DFT results

CrB-type scandium monosilicide, at 2.5 gigapascals | HSE06 | lowest ω_opt(Γ) (< 0 if imaginary) 197.5 cm^-1
ordered AgAlS0.5Te0.5Se [C2, No. 5] | PBEsol | lowest ω_opt(Γ) (< 0 if imaginary) 27.15 cm^-1
LaPdCuZn [R3m, No. 160], -3.6% (11-20) biaxial strain | PET-OMat-S (machine-learned potential) | lowest ω_opt(Γ) (< 0 if imaginary) 85.31 cm^-1
YZr2Al6 [P6/mmm, No. 191] | HISS | lowest ω_opt(Γ) (< 0 if imaginary) 136.0 cm^-1
Nb3Pd2 [I4/mmm], -1.5% biaxial strain in the (001) plane | PET-OMat-S (machine-learned potential) | lowest ω_opt(Γ) (< 0 if imaginary) 79.81 cm^-1
WHfMo2S8 [P-6m2, No. 187] | r2SCAN+D3(BJ) | lowest ω_opt(Γ) (< 0 if imaginary) 15.89 cm^-1
PtAg3 [C2/m, No. 12] | HSE06 | lowest ω_opt(Γ) (< 0 if imaginary) 74.78 cm^-1
Ga3P2As [I-4m2, No. 119], -1% (001) biaxial strain | GFN1-xTB (tight binding) | lowest ω_opt(Γ) (< 0 if imaginary) 69.57 cm^-1
SrZnNBr [R-3m] | PET-MAD-S 1.6+D3(BJ) (machine-learned potential) | lowest ω_opt(Γ) (< 0 if imaginary) -60.06 cm^-1
Ba3AlO4F [I4/mcm, No. 140] | SevenNet-l3i5 (machine-learned potential) | lowest ω_opt(Γ) (< 0 if imaginary) 23.34 cm^-1
Ca2Os2Ge2C [C2/m, No. 12] | HSE06 | lowest ω_opt(Γ) (< 0 if imaginary) 108.5 cm^-1
GeTa3C3Sn [Amm2] | r²SCAN | lowest ω_opt(Γ) (< 0 if imaginary) 75.97 cm^-1
CsSrInCl6 [P312] | PBEsol | lowest ω_opt(Γ) (< 0 if imaginary) 17.04 cm^-1 | orientationally averaged electronic relative permittivity εr,∞ 2.553 | long-wavelength index of refraction (isotropic average) 1.598 | Δn (ne − no) -0.065
ordered Rb0.5Na0.5Au2P [I-4, No. 82] | r²SCAN | lowest ω_opt(Γ) (< 0 if imaginary) -44.14 cm^-1
NbCr3 [Immm] | MACE-MPA-0 (machine-learned potential) | lowest ω_opt(Γ) (< 0 if imaginary) 183.1 cm^-1
purple plague (AuAl2) | HSE12+SOC | lowest ω_opt(Γ) (< 0 if imaginary) 233.4 cm^-1
La2Sr2S3OCl2 [Pm, No. 6] | MACE-MPA-0 (machine-learned potential) | lowest ω_opt(Γ) (< 0 if imaginary) 44.87 cm^-1
Ca2HfZrP4 [P2/m], on the lattice of Sr2HfZrP4 | MACE-MPA-0 (machine-learned potential) | lowest ω_opt(Γ) (< 0 if imaginary) 78.63 cm^-1
CuSc2O [R3m, No. 160] | HSE06 | lowest ω_opt(Γ) (< 0 if imaginary) 144.2 cm^-1
WSi5C6 [P3m1, No. 156] | HSE06 | lowest ω_opt(Γ) (< 0 if imaginary) 78.25 cm^-1
calcium nitride bromide [R3m, No. 160] | r²SCAN | lowest ω_opt(Γ) (< 0 if imaginary) 88.06 cm^-1 | κl,avg (300 K) 5.178 W/mK | phonon thermal conductivity κph in the plane normal to c at 300 K 6.320 W/mK | κph ∥ c at 300 K 2.894 W/mK | average lattice thermal conductivity of the isotopically pure crystal at 300 K 5.247 W/mK
Ba4SbTe2Br [I4/mmm, No. 139] | r2SCAN+D3(BJ) | lowest ω_opt(Γ) (< 0 if imaginary) 42.91 cm^-1
Ca2Pd3Si [R-3m, No. 166], +2% (11-20) biaxial strain | r²SCAN | lowest ω_opt(Γ) (< 0 if imaginary) 79.61 cm^-1
Ba2OsBiO6 [R-3, No. 148], uniaxial strain ε = -1.5% along [1-100] | r²SCAN (remark: not the ground state; doubtful: the cells may differ in a second way, such as a distortion that only some of them made, so their differences needn't come from the stated change) | lowest ω_opt(Γ) (< 0 if imaginary) 37.23 cm^-1